## the gas-phase protolysis Si(CH3)2(NH2)2 + NH3 → Si(CH3)(NH2)3 + CH4
r2SCAN-D4//ωB97X-D3(BJ) results
remark: the same calculation in ωB97M-V missed its lab check on activation energies
H(TS) − H(separated reactants) at 298 K on the singlet (S = 0) surface: 160.2 kJ mol⁻¹

## gas-phase ligand-exchange reaction Sn(CH₃)₂Cl₂ + Al(CH₃)₃ → Sn(CH₃)₃Cl + Al(CH₃)₂Cl
r2SCAN-D4//ωB97X-D3(BJ) results
remark: not checked against measurements
H(TS) − H(separated reactants) at 298 K on the singlet (S = 0) surface: -0.7 kJ mol⁻¹

## the gas-phase protolysis Ga(CH3O)(CH3)2 + CH3OH → Ga(CH3O)2(CH3) + CH4
CCSD(T)//ωB97X-D3(BJ) results
remark: the same calculation in ωB97M-V missed its lab check on activation energies; its basis overbinds saddles with such heavy atoms, so the barrier is probably too low
H(TS) − H(separated reactants) at 298 K on the singlet (S = 0) surface: 49.5 kJ mol⁻¹

## the gas-phase oxidative addition RhCp + H2S → RhHCp(SH)
PBE0-D3(BJ)//ωB97X-D3(BJ) results
remark: the same calculation in ωB97M-V missed its lab check on activation energies; spin-contaminated
H(TS) − H(separated reactants) at 298 K on the singlet (S = 0) surface: -70.2 kJ mol⁻¹

## gas-phase abstraction pathway from MoOCl₃ + SiCl₃ to MoOCl₂ + SiCl₄
PBE0-D3(BJ)//ωB97X-D3(BJ) results
remark: the same calculation in ωB97M-V missed its lab check on activation energies
activation enthalpy at 298 K relative to the separated reactants on the triplet surface: -51.7 kJ mol⁻¹

## homogeneous gas-phase protolytic reaction between Ti(CH₃O)Br₃ and CH₃OH producing Ti(CH₃O)₂Br₂ and HBr
r2SCAN-D4//ωB97X-D3(BJ) results
remark: the same calculation in ωB97M-V missed its lab check on activation energies
H(TS) − H(separated reactants) at 298 K on the singlet (S = 0) surface: 4.2 kJ mol⁻¹

## the gas-phase oxidative addition Pt(CH3)2(CO)2 + CH3OH → PtH(CH3O)(CH3)2(CO)2
r2SCAN-D4//ωB97X-D3(BJ) results
remark: the same calculation in ωB97M-V missed its lab check on activation energies
H(TS) − H(separated reactants) at 298 K on the singlet (S = 0) surface: 240.0 kJ mol⁻¹

## homogeneous gas-phase protolytic reaction between Ta(CH₃)₃Cl₂ and PH₃ producing Ta(CH₃)₂(PH₂)Cl₂ and CH₄
PBE0-D3(BJ)//ωB97X-D3(BJ) results
remark: the same calculation in ωB97M-V missed its lab check on activation energies
H(TS) − H(separated reactants) at 298 K on the singlet (S = 0) surface: 76.9 kJ mol⁻¹

## gas-phase ligand-exchange reaction Ga(CH₃)₃ + GeH₄ → GaH(CH₃)₂ + GeH₃CH₃
r2SCAN-D4//ωB97X-D3(BJ) results
remark: not checked against measurements
H(TS) − H(separated reactants) at 298 K on the singlet (S = 0) surface: 118.7 kJ mol⁻¹

## the gas-phase ligand exchange SiBr4 + GeH4 → SiHBr3 + GeH3Br
ωB97M-V//ωB97X-D3(BJ) results
remark: not checked against measurements
H(TS) − H(separated reactants) at 298 K on the singlet (S = 0) surface: 192.5 kJ mol⁻¹

## homogeneous gas-phase protolytic reaction between BBr(OCH₃)₂ and CH₃OH producing B(OCH₃)₃ and HBr
CCSD(T)//ωB97X-D3(BJ) results
remark: the same calculation in ωB97M-V missed its lab check on activation energies; its basis overbinds saddles with such heavy atoms, so the barrier is probably too low
H(TS) − H(separated reactants) at 298 K on the singlet (S = 0) surface: 5.9 kJ mol⁻¹

## the gas-phase abstraction CuCl + GeH3 → Cu + GeH3Cl
CCSD(T)//ωB97X-D3(BJ) results
remark: the same calculation in ωB97M-V missed its lab check on activation energies; its basis overbinds saddles with such heavy atoms, so the barrier is probably too low
ΔH‡(298 K) relative to separated reactants on the doublet surface: -33.9 kJ mol⁻¹

## homogeneous gas-phase protolytic reaction between GaClF₂ and HCl producing GaCl₂F and HF
PW6B95-D3(BJ)//ωB97X-D3(BJ) results
remark: the same calculation in ωB97M-V missed its lab check on activation energies
H(TS) − H(separated reactants) at 298 K on the singlet (S = 0) surface: -29.2 kJ mol⁻¹

## gas-phase ligand-exchange reaction AlH₂Cl + SiH₄ → AlH₃ + SiH₃Cl
PBE0-D3(BJ)//ωB97X-D3(BJ) results
remark: not checked against measurements; the saddle lies below the separated products
H(TS) − H(separated reactants) at 298 K on the singlet (S = 0) surface: 64.6 kJ mol⁻¹

## homogeneous gas-phase protolytic reaction between Si(CH₃)₃(NH₂) and NH₃ producing Si(CH₃)₂(NH₂)₂ and CH₄
r2SCAN-D4//ωB97X-D3(BJ) results
remark: the same calculation in ωB97M-V missed its lab check on activation energies
H(TS) − H(separated reactants) at 298 K on the singlet (S = 0) surface: 179.1 kJ mol⁻¹

## gas-phase oxidative addition Rh(EtCp)(CO) + HF → RhH(EtCp)F(CO)
ωB97M-V//ωB97X-D3(BJ) results
remark: this method missed its lab check on activation energies
H(TS) − H(separated reactants) at 298 K on the singlet (S = 0) surface: 10.0 kJ mol⁻¹

## vapor-phase SiCl₂ insertion into a bond of Ti(CH₃)Cl₃ producing Ti(SiCl₂CH₃)Cl₃
PBE0-D3(BJ)//ωB97X-D3(BJ) results
remark: the same calculation in ωB97M-V missed its lab check on activation energies
H(TS) − H(separated reactants) at 298 K on the singlet (S = 0) surface: -4.5 kJ mol⁻¹

## homogeneous gas-phase protolytic reaction between ZrClI₃ and HI producing ZrI₄ and HCl
PBE0-D3(BJ)//ωB97X-D3(BJ) results
remark: the same calculation in ωB97M-V missed its lab check on activation energies
H(TS) − H(separated reactants) at 298 K on the singlet (S = 0) surface: 20.6 kJ mol⁻¹

## homogeneous gas-phase protolytic reaction between ZrCl₄ and PH₃ producing Zr(PH₂)Cl₃ and HCl
CCSD(T)//ωB97X-D3(BJ) results
remark: the same calculation in ωB97M-V missed its lab check on activation energies; its basis overbinds saddles with such heavy atoms, so the barrier is probably too low
H(TS) − H(separated reactants) at 298 K on the singlet (S = 0) surface: 148.1 kJ mol⁻¹